DFT results

crystal; symmetry; system; functional; remark; result
ordered In0.5Ga0.5P0.5Sb0.5; R3m; at 3 GPa; PBE; doubtful: the gap is so narrow that the bands may be inverted; mean electron mass 0.05 m_e
LaAs; P63/mmc; started as wurtzite; HSE06+D3(BJ)+SOC; -; theoretical band gap 0.47 eV
O6Si2Sn; C2; (001) plane strained biaxially by +1.5%, remaining dimensions unchanged; PET-OMAD-S (machine-learned potential); -; "energy relative to the unstrained cell 1.120 meV/atom; mean in-plane stress, positive in tension 0.828 GPa"
ordered Mg0.75Cd0.125Zn0.125O; P4/mmm; uniaxial [001] strain of +2%, laterally clamped; SevenNet-l3i5 (machine-learned potential); -; "energy relative to the unstrained cell 3.058 meV/atom; uniaxial stress, positive in tension 4.556 GPa"
AgMg2Sn2; I4_1/amd; -; SevenNet-0 (machine-learned potential); doubtful: it relaxed to a cell whose proportions differ from the given one's by over 8%; lowest optical phonon at the zone centre (negative if imaginary) 19.39 cm⁻¹
Al4As4In3P3; R3m; uniaxial [0001] strain of +1.6%, laterally clamped; PBEsol; -; "energy relative to the unstrained cell 2.519 meV/atom; uniaxial stress, positive in tension 2.094 GPa"
Ni3Sb; Fm-3m; lattice parameters set to Ni3Al values; PBE; -; "density of states within about 0.2 eV of the Fermi level 0.545 states/eV per atom; mean Fermi velocity 6.041 10⁵ m/s; largest spin moment on one atom 0.000 μB"
potassium iodide (KI); -; two-dimensional structure; r²SCAN; doubtful: it includes the strain energy of another functional's geometry; energy of formation -1.74 eV/atom
half-Heusler GePtTi; F-43m; -; PET-OMat-S+D3(BJ) (machine-learned potential); -; volume 17.4 Å³/atom
ordered Cd0.5Zn0.5Te; R3m; +3.6% shear deformation between [1-100] and [0001]; HSE06@PBE; -; theoretical smallest direct gap 1.500 eV
GeSi5TaW2; Cm; -; PBEsol; doubtful: it includes the strain energy of another functional's geometry; energy of formation -0.39 eV/atom
ordered ZrSn0.5Ge0.5O4; Cmm2; -; HSE06@PBE; -; theoretical band gap 4.37 eV